Computed values

amorphous MoO3 with 4.1 OH per nm² (a model of molybdenum's native oxide), reaction C4H10O3P* + H2 → BuPO3H2 + H* at a full inhibitor layer of butylphosphonic acid (bound by BuPO3H2 + OH* → PC4H10O3* + H2O; 3.4 per nm²), 1.46 nm² cell, gas at 10 Pa
functional: transition-state theory on rev-vdW-DF2//r2SCAN+rVV10
remark: r2SCAN+rVV10 missed its lab check on layers' densities and losses; an upper limit; from a constrained structure, not a true saddle; one patch of a glass that a learned potential made; the reference surface relaxed to a lower form; with estimated vibrations
activation energy of the reaction from the adsorbed state, from the local Arrhenius slope at 250 °C: 1.38 eV
log10(k/s⁻¹) from the adsorbed state at 250 °C: -1.6
log10 of the reaction probability at 250 °C: -14.4

methylated amorphous SiO2 with 2.8 × 10¹⁴ Si-CH3/cm² and 1.4 × 10¹⁴ OH/cm² (SiOCH model), reaction O-H* + NiCp2 → O-Ni(C5H5)* + CpH (NiCp2 = bis(cyclopentadienyl)nickel), surface cell area 1.45 nm², p = 10 Pa
functional: transition-state theory on HSE06-D3(BJ)//r2SCAN+rVV10
remark: r2SCAN+rVV10 missed its lab check on sticking probabilities; one patch of a glass that a learned potential made; the slab may have a lower form
activation energy of the reaction from the adsorbed state, from the local Arrhenius slope at 250 °C: 0.76 eV
log10(k/s⁻¹) from the adsorbed state at 250 °C: 4.7
log kb (base 10, backward reaction, s⁻¹) at 250 °C: 8.9
log10 of the reaction probability at 250 °C: -6.2

amorphous HfO2 with 6.7 OH per 100 Å² of surface, reaction HfCl4 → HfCl3* + Cl* at a full inhibitor layer of benzotriazole (bound by benzotriazole + OH* → C6H4N3* + H2O; 4.2 per nm²), less one molecule per cell,, surface cell area 1.19 nm², p = 10 Pa
functional: transition-state theory on HSE06-D3(BJ)//r2SCAN+rVV10
remark: not checked against measurements; from a constrained structure, not a true saddle; one patch of a glass that a learned potential made; the top may be a constrained point on the way into the layer; with estimated vibrations
activation energy of the reaction from the adsorbed state, from the local Arrhenius slope at 250 °C: 0.84 eV
log10(k/s⁻¹) from the adsorbed state at 250 °C: 6.3
log10 of the forward turnover frequency in s⁻¹ at 250 °C, neglecting the reverse reaction: 2.1

bare TiN(100), reaction [C6H5N]H* + ZnEt2 → [C6H5N]ZnEt* + C2H6 (ZnEt2 = diethylzinc) at a full inhibitor layer of aniline (bound by aniline → C6H6N* + ½ H2; 4.5 per nm²), less one molecule per cell,, 1.78 nm² cell, gas at 10 Pa
functional: transition-state theory on optB88-vdW//r2SCAN+rVV10
remark: not checked against measurements; its electronic state is in doubt; with estimated vibrations
activation energy of the reaction from the adsorbed state, from the local Arrhenius slope at 250 °C: 1.69 eV
log10(k/s⁻¹) from the adsorbed state at 250 °C: -3.0
log kb (base 10, backward reaction, s⁻¹) at 250 °C: -10.7
Arrhenius activation energy for product desorption into the gas phase at 250 °C: 0.29 eV
250 °C desorption rate constant of the gaseous product, as log10(k/s⁻¹): 10.5

bare W(110), reaction MoF6 → MoF5* + F* at a full inhibitor layer of butanal (bound by butanal → C4H7O* + ½ H2; 4.0 per nm²), less one molecule per cell,, 1.48 nm² cell, gas at 10 Pa
functional: transition-state theory on r2SCAN+rVV10
remark: not checked against measurements; with estimated vibrations
activation energy of the reaction from the adsorbed state, from the local Arrhenius slope at 400 °C: 0.07 eV
log10 of the forward prefactor in s⁻¹ at 400 °C, with the adsorbed state as the initial state: 13.2
log10(k/s⁻¹) from the adsorbed state at 400 °C: 12.7
log kb (base 10, backward reaction, s⁻¹) at 400 °C: 12.0
log10 of the forward turnover frequency in s⁻¹ at 400 °C, neglecting the reverse reaction: 4.1

amorphous Si3N4, surface groups: 4.3 NH2/nm² + 4.3 NH/nm², reaction [C8H18O3P]* + Mo(CO)6 → [C8H18O3P]Mo(CO)5* + CO at a full inhibitor layer of octylphosphonic acid (bound by OctPO3H2 + NH2* → PC8H18O3* + NH3; 4.3 per nm²), surface cell area 1.16 nm², p = 10 Pa
functional: transition-state theory on rev-vdW-DF2//r2SCAN+rVV10
remark: not checked against measurements; from a constrained structure, not a true saddle; its edge-sharing tetrahedra may be unusually reactive; one patch of a glass that a learned potential made; the slab has a lower form; with estimated vibrations
activation energy of the reaction from the adsorbed state, from the local Arrhenius slope at 250 °C: 4.70 eV
log10(k/s⁻¹) from the adsorbed state at 250 °C: -33.0
log10 of the reaction probability at 250 °C: -46.8

clean Cu(111), reaction [C5H7O2]* + Ru(PhEt)(Et-chd) → [C5H7O2]Ru(PhEt)* + Et-chd (Ru(PhEt)(Et-chd) = (1-ethyl-1,4-cyclohexadiene)(ethylbenzene)ruthenium) at a full inhibitor layer of acetylacetone (enol) (bound by Hacac → C5H7O2* + ½ H2; 2.7 per nm²), surface cell area 1.48 nm², p = 10 Pa
functional: transition-state theory on r2SCAN+rVV10
remark: not checked against measurements; from a constrained structure, not a true saddle; the true top may be higher; with estimated vibrations
activation energy of the reaction from the adsorbed state, from the local Arrhenius slope at 250 °C: 1.79 eV
log10 of the forward prefactor in s⁻¹ at 250 °C, with the adsorbed state as the initial state: 15.9
log10(k/s⁻¹) from the adsorbed state at 250 °C: -1.4
log10 of the reaction probability at 250 °C: -14.8

clean Ru(0001), reaction TiBr4 → TiBr3* + Br* at a full inhibitor layer of (dimethylamino)trimethylsilane (bound by SiMe3(NMe2) → SiC5H14N* + ½ H2; 1.9 per nm²), surface cell area 1.57 nm², p = 10 Pa
functional: transition-state theory on optB88-vdW//r2SCAN+rVV10
remark: not checked against measurements; from a constrained structure, not a true saddle; the adsorbed precursor is ionized, so this holds only at about one per cell; the inhibitors move aside, over an unknown barrier; the top may be a constrained point on the way into the layer; with estimated vibrations
activation energy of the reaction from the adsorbed state, from the local Arrhenius slope at 400 °C: 0.34 eV
log10(k/s⁻¹) from the adsorbed state at 400 °C: 10.3
log10 of the forward turnover frequency in s⁻¹ at 400 °C, neglecting the reverse reaction: 3.0

Si(110) slab with one H adsorbed on each Si atom of the top layer, reaction Si-H* + RuCp2 → Si-Ru(C5H5)* + CpH (RuCp2 = bis(cyclopentadienyl)ruthenium), surface cell area 1.25 nm², p = 10 Pa
functional: transition-state theory on rev-vdW-DF2//r2SCAN+rVV10
remark: this method missed its lab check on sticking probabilities
activation energy of the reaction from the adsorbed state, from the local Arrhenius slope at 250 °C: 2.23 eV
log10(k/s⁻¹) from the adsorbed state at 250 °C: -8.3
log kb (base 10, backward reaction, s⁻¹) at 250 °C: 11.2
log10 of the reaction probability at 250 °C: -21.5

clean Ir(111), reaction Ru(EtCp)2 → Ru(EtCp)* + EtCp* (Ru(EtCp)2 = bis(ethylcyclopentadienyl)ruthenium) at a full inhibitor layer of aniline (bound by aniline → aniline*; 1.3 per nm²), surface cell area 1.59 nm², p = 10 Pa
functional: transition-state theory on rev-vdW-DF2//r2SCAN+rVV10
remark: not checked against measurements; from a constrained structure, not a true saddle; the top may be a constrained point on the way into the layer; with estimated vibrations
activation energy of the reaction from the adsorbed state, from the local Arrhenius slope at 250 °C: 0.71 eV
log10(k/s⁻¹) from the adsorbed state at 250 °C: 5.9
log kb (base 10, backward reaction, s⁻¹) at 250 °C: 0.1
log10 of the forward turnover frequency in s⁻¹ at 250 °C, neglecting the reverse reaction: 1.5

W native oxide, modeled as a-WO3 with 4.1 OH/nm², reaction Mo(PhEt)2 → Mo(PhEt)* + PhEt (Mo(PhEt)2 = bis(ethylbenzene)molybdenum), surface cell area 1.46 nm², p = 10 Pa
functional: transition-state theory on r2SCAN+rVV10
remark: this method missed its lab check on sticking probabilities; a lower path may exist; an electron probably moves on adsorption; an upper limit; from a constrained structure, not a true saddle; its electronic state is in doubt; one patch of a glass that a learned potential made; the adsorbed molecule is an ion; with estimated vibrations
activation energy of the reaction from the adsorbed state, from the local Arrhenius slope at 250 °C: 1.12 eV
log10 of the forward prefactor in s⁻¹ at 250 °C, with the adsorbed state as the initial state: 11.1
log10(k/s⁻¹) from the adsorbed state at 250 °C: 0.3